DFT results

CuRu2Y4Zn (R-3m, No. 166)
functional: DFT-r2SCAN
permittivity at 633 nm (ε1): -1.5
permittivity at 633 nm (ε2): 14

La4P3 (R-3m, No. 166)
functional: r²SCAN+rVV10
plasma frequency: 1.72 eV
rms Fermi velocity: 2.85 ×10⁵ m/s
resistivity times mean free path: 54.0 ×10⁻¹⁶ Ω m²
lowest plasma frequency: 1.28 eV
highest plasma frequency: 1.90 eV
resistivity times mean free path along best axis: 45.2 ×10⁻¹⁶ Ω m²

AgGeLiO3 (Pnma, No. 62)
functional: DFT-HSE06
calculated band gap: 2.50 eV

BaInY (P4/nmm, No. 129)
functional: DFT-r2SCAN
states at the Fermi level: 0.23 per eV per atom

O5SiSnSr (C2/c, No. 15), tin-119 Mössbauer spectra
functional: DFT-r2SCAN
isomer shift against CaSnO3 or SnO2 (Sn): 0.03 mm/s
quadrupole splitting (Sn): 1.74 mm/s
field gradient Vzz (Sn): -20.7 ×10²¹ V/m²
field gradient's asymmetry (Sn): 0.28

C5H4N2O5Sr (P21/c, No. 14)
functional: r²SCAN + spin-orbit coupling
valence spin splitting: 0.00 meV
valence spin splitting coefficient α: 0.00 eV Å
conduction spin splitting: 0.00 meV
conduction spin splitting coefficient α: 0.00 eV Å

Ba3Zn3Al (Cmcm)
functional: DFT-r2SCAN
interband ε2 (0.5 eV): 72
interband ε2 (0.75 eV): 51
interband ε2 (1 eV): 38
interband ε2 (1.25 eV): 29
interband ε2 (1.5 eV): 22
interband ε2 (2 eV): 14

ScHf (Pmmn)
functional: DFT-r2SCAN
permittivity at 633 nm (ε1): 6.7
permittivity at 633 nm (ε2): 19